{"compound": "WMn3O6(11-20)", "space_group": "R-3", "method": "r²SCAN+U", "remark": "with the H2O and NH3 split", "E_ads(H2O) − E_ads(NH3) on a metal or metalloid ion [eV]": -0.43}
{"compound": "InY3N(110)", "space_group": "Pm-3m", "method": "r²SCAN", "surface energy σ [J/m^2]": 1.46}